Calculated properties

Calculations on the reaction Ru(EtCp)(NC4H4) → Ru(EtCp)* + NC4H4* (Ru(EtCp)(NC4H4) = (ethylcyclopentadienyl)(pyrrolyl)ruthenium) on bare Cu(111) slab (0.88 nm² of surface per supercell) with RPBE//r2SCAN+rVV10 (remark: r2SCAN+rVV10 missed its lab check on barriers) yield an ETS − E(separated reactants) of 1.81 eV. Calculations on the reaction Ru(dmbd)(CO)3 → Ru(dmbd)(CO)2* + CO* (Ru(dmbd)(CO)3 = tricarbonyl(2,3-dimethylbutadiene)ruthenium) on bare Pt(111) slab (1.07 nm² of surface per supercell) with optB88-vdW//r2SCAN+rVV10 (remark: not checked against measurements; its electronic state is in doubt) yield a reaction energy with the products still adsorbed and the surface annealed, referenced to the separated reactants of -3.55 eV.